DFT results

| Crystal | Symmetry | Theory | Result |
|---|---|---|---|
| Tl3Bi3ZrSe8 | R-3m | r²SCAN+rVV10 | electrons per atom (filled shells, Tl 6s) 1.9; band centre from the valence band top (filled shells, Tl 6s) -4.53 eV; electrons per atom (filled shells, Tl 6p) 1.0; electrons per atom (filled shells, Bi 6s) 2.0; band centre from the valence band top (filled shells, Bi 6s) -10.26 eV; electrons per atom (filled shells, Bi 6p) 2.3 |
| Co3RhS6 | R-3 | r2SCAN | electrons per atom (filled shells, Co 3d) 7.7; band centre from the valence band top (filled shells, Co 3d) -1.84 eV; electrons per atom (filled shells, Rh 4d) 7.9; band centre from the valence band top (filled shells, Rh 4d) -2.91 eV; electrons per atom (filled shells, S 3p) 4.5; band centre from the valence band top (filled shells, S 3p) -3.96 eV |
| Sc2Co5GeB2 | P4/mbm | r2SCAN | electrons per atom (filled shells, Sc 3d) 2.0; band centre from the Fermi level (filled shells, Sc 3d) -2.66 eV; electrons per atom (filled shells, Co 3d) 7.9; band centre from the Fermi level (filled shells, Co 3d) -2.12 eV; electrons per atom (filled shells, Ge 4s) 1.4; band centre from the Fermi level (filled shells, Ge 4s) -9.75 eV |
| La2CuAl7 | P4mm | r2SCAN | electrons per atom (filled shells, La 5d) 2.3; band centre from the Fermi level (filled shells, La 5d) -2.47 eV; electrons per atom (filled shells, La 4f) 0.2; band centre from the Fermi level (filled shells, La 4f) -1.65 eV; electrons per atom (filled shells, Cu 3d) 9.7; band centre from the Fermi level (filled shells, Cu 3d) -3.82 eV |
| Cs3Sn2GeBr9 | P-3m1 | r²SCAN+rVV10 | electrons per atom (filled shells, Cs 5p) 6.0; band centre from the valence band top (filled shells, Cs 5p) -9.43 eV; electrons per atom (filled shells, Sn 5s) 1.9; band centre from the valence band top (filled shells, Sn 5s) -6.57 eV; electrons per atom (filled shells, Sn 5p) 1.6; electrons per atom (filled shells, Ge 4s) 1.9 |
| Ca3Ag2Au4 | C2/m | r2SCAN | electrons per atom (filled shells, Ag 4d) 9.9; band centre from the Fermi level (filled shells, Ag 4d) -4.88 eV; electrons per atom (filled shells, Au 5d) 9.8; band centre from the Fermi level (filled shells, Au 5d) -4.56 eV |
| Bi3FeO6 | Cmc21 | r²SCAN+U | electrons per atom (filled shells, Bi 6s) 1.8; band centre from the valence band top (filled shells, Bi 6s) -8.35 eV; electrons per atom (filled shells, Bi 6p) 1.3; band centre from the valence band top (filled shells, Bi 6p) -3.80 eV; electrons per atom (filled shells, Fe 3d) 5.7; band centre from the valence band top (filled shells, Fe 3d) -5.46 eV |
| C10H8ClN3O2Zn | P-1 | r²SCAN+rVV10 | electrons per atom (filled shells, Zn 3d) 10; band centre from the valence band top (filled shells, Zn 3d) -4.82 eV; electrons per atom (filled shells, C 2p) 2.7; band centre from the valence band top (filled shells, C 2p) -5.10 eV; electrons per atom (filled shells, O 2p) 4.8; band centre from the valence band top (filled shells, O 2p) -3.23 eV |
| La3AuSi3 | Imm2 | r2SCAN | electrons per atom (filled shells, La 5d) 2.2; band centre from the Fermi level (filled shells, La 5d) -2.02 eV; electrons per atom (filled shells, La 4f) 0.1; band centre from the Fermi level (filled shells, La 4f) -1.65 eV; electrons per atom (filled shells, Au 5d) 9.5; band centre from the Fermi level (filled shells, Au 5d) -5.36 eV |
| LaAu12Al6 | R-3m | r2SCAN | electrons per atom (filled shells, La 5d) 2.2; band centre from the Fermi level (filled shells, La 5d) -2.72 eV; electrons per atom (filled shells, La 4f) 0.2; band centre from the Fermi level (filled shells, La 4f) -2.65 eV; electrons per atom (filled shells, Au 5d) 9.6; band centre from the Fermi level (filled shells, Au 5d) -5.26 eV |
| Mg2PdIn8 | P4/mmm | r2SCAN | electrons per atom (filled shells, Pd 4d) 9.3; band centre from the Fermi level (filled shells, Pd 4d) -3.55 eV; electrons per atom (filled shells, In 5s) 1.2; band centre from the Fermi level (filled shells, In 5s) -5.21 eV; electrons per atom (filled shells, In 5p) 2.1; band centre from the Fermi level (filled shells, In 5p) -3.48 eV |
| TiGeO4 | I-4m2 | r2SCAN | electrons per atom (filled shells, Ti 3d) 1.9; band centre from the valence band top (filled shells, Ti 3d) -3.16 eV; electrons per atom (filled shells, Ge 4s) 0.6; band centre from the valence band top (filled shells, Ge 4s) -7.31 eV; electrons per atom (filled shells, Ge 4p) 0.9; band centre from the valence band top (filled shells, Ge 4p) -4.52 eV |
| Cs3Ca2PaTe6 | C2/m | r²SCAN+rVV10 | electrons per atom (filled shells, Cs 5p) 6.0; band centre from the valence band top (filled shells, Cs 5p) -8.23 eV; electrons per atom (filled shells, Pa 6d) 2.8; electrons per atom (filled shells, Pa 5f) 1.7; band centre from the valence band top (filled shells, Pa 5f) -0.49 eV; electrons per atom (filled shells, Te 5s) 1.8 |
| PaSc3Ru3 | R3m | r2SCAN | electrons per atom (filled shells, Ru 4d) 7.4; band centre from the Fermi level (filled shells, Ru 4d) -2.85 eV |
| LuPtAl | Pnma | r2SCAN | electrons per atom (filled shells, Al 3p) 2.3; band centre from the Fermi level (filled shells, Al 3p) -3.39 eV |
| Ta3Ga2C | P4132 | r2SCAN | electrons per atom (filled shells, Ta 5d) 4.0; band centre from the Fermi level (filled shells, Ta 5d) -3.24 eV; electrons per atom (filled shells, Ga 4s) 0.9; band centre from the Fermi level (filled shells, Ga 4s) -8.21 eV; electrons per atom (filled shells, Ga 4p) 2.3; band centre from the Fermi level (filled shells, Ga 4p) -4.37 eV |